Calculated properties

Compound; Space group; Functional; Density [g/cc]; Decomposition energy ΔE_d (compound minus competing phases) [meV per atom]; Cohesive energy E_c [eV atom⁻¹]; Density of states at the Fermi level [per eV per atom]
Sn₂Mn₃Cu₃Li₄O₁₆; C2/m, no. 12; r²SCAN; 4.98; 57; 4.54; 0.11